## ordered Sc0.25Ga0.25Al0.5N in Cm
DFT-PBEsol results
shortest distance from Al to its first shell of neighbours: 1.880 Å
longest distance from Al to its first shell of neighbours: 1.963 Å